Simulation summary

Calculations on the first transition state in the aqueous oxidation of the Si-Si bond of SiHF2-SiH3 (a cluster model of silicon) by H2O2 with HF (3 further explicit waters, etchant at 1 mol/L, its parts already together, multistep oxidation; at this point: Si-O forms and H transfer) with B3LYP-D4/C-PCM yield a Si–Si(leaving group) distance of 2.359 Å, an imag. freq. (abs. value) of 505 cm-1, an incipient Si–O bond length of 1.951 Å and a ∠(forming bond, bond to LG) of 87 degrees.
Calculations on the first transition state in the aqueous cleavage of the Si-Si bond of SiF3-Si(GeH3)3 (a cluster model of SiGe) by OH⁻ (3 further explicit waters, etchant at 1 mol/L, associative path; at this point: Si-O forms and 2 H transfers) with B3LYP-D4/C-PCM yield a Si–Si(leaving group) distance of 2.323 Å, an imag. freq. (abs. value) of 778 cm-1, an incipient Si–O bond length of 2.423 Å and a ∠(forming bond, bond to LG) of 83 degrees.